DFT results

Ni4Pb3Sn (space group Pmmn) by DFT (r2SCAN) => theoretical band gap 0.00 eV
NiPd2 (space group I4/mmm) by the RPA on formation and cohesion (on r2SCAN's orbitals) => energy of formation from the elements within the RPA -0.04 eV per atom, cohesive energy E_coh from ACFDT-RPA 3.84 eV per atom
Bi4TeS2 (space group R-3m) by rev-vdW-DF2 => formation enthalpy -0.20 eV per atom
InS (space group Pnnm) by DFT (r2SCAN) => theoretical band gap 1.79 eV; vs experiment: band gap = 2.07 eV (β, orthorhombic, indirect)
Co2Ni (space group I4/mmm, #139) by DFT (r2SCAN) => shear modulus 107 GPa, tensile modulus 275 GPa
HfTaAlC(10-10) (space group P-6m2, #187) by DFT (r2SCAN) => surface formation energy 2.09 J/m2
Co4Be3Ge (space group P4/mmm), (100) surface, no spin by r2SCAN+rVV10 => surface formation energy 2.98 J/m2
Hf3BN2 (space group Immm), dilute Al solute by DFT (r2SCAN) => solution energy of Al 2.40 eV, enthalpy of solution of Al at saturation 3.12 eV, V(cell with one Al solute) − V(pristine cell) -3.2 Å3
Ag2HgSnSe3S(0 0 1) (space group Cm, #8) by r2SCAN+rVV10 (remark: may be polar) => surface formation energy 0.85 J/m2
AgIn3As2Te2 (space group P-4m2, #115) by HSE06+D3 => cell volume per atom 29.7 A^3/atom
PbTi3O7(0 1 0) (space group P2_1/m, #11) by r2SCAN+rVV10 => surface formation energy 0.97 J/m2
Al2SiS(1 1 0) (space group I-42d, #122) by DFT (r2SCAN) => ionization potential 5.32 eV
brownmillerite Sr2In2O5 by a search for surface states (r2SCAN) (remark: may differ on a face or cut of like energy) => semilocal-DFT surface bandgap 1.45 eV
Ag3PO4 (space group P-43n, #218) by r2SCANh => formation enthalpy -1.25 eV per atom; vs experiment: formation enthalpy = -990 kJ/mol (cubic, 298 K)
Ag2PbS3 (space group Cmc2_1, #36) by DFT (r2SCAN) => cell volume per atom 25.5 A^3/atom
LiAlSiO4 (space group I-4, #82), no spin by DFT (r2SCAN) => theoretical band gap 5.99 eV
stannite Cu2CdSiTe4 (space group I-42m) by a search for surface states (r2SCAN+rVV10) => semilocal-DFT surface bandgap 0.75 eV
TmGaS3 (space group Ama2, #40) by r2SCAN+rVV10 => formation enthalpy -1.58 eV per atom
Cu24NbP7Se16S16 (space group Cm, #8) by r2SCANh => formation enthalpy -0.35 eV per atom
ordered ZnSe0.2S0.8 (space group I-4, #82) by hybrid DFT (HSE06) => theoretical E_g (direct) 3.15 eV
Cu2CdSn3S8 (space group R-3m, #166) by hybrid DFT (HSE06) => theoretical band gap 1.52 eV
CsVN2 (space group Fd-3m, #227), neutral vacant N site (Va_{N}), N-rich by DFT (r2SCAN) => formation energy E_f 2.95 eV
Ti4O5(1 3 0) (space group I4/m, #87) by DFT (r2SCAN) => surface formation energy 1.11 J/m2
Ba2CaO3 (space group P-3m1, #164), Cl interstitial defect (Cl_{i}) by r2SCAN, against HSE06's band edges => donor transition level below the conduction band minimum 1.61 eV, acceptor level position above E_v 2.05 eV, depth of the defect's deepest level from the nearer band edge 1.61 eV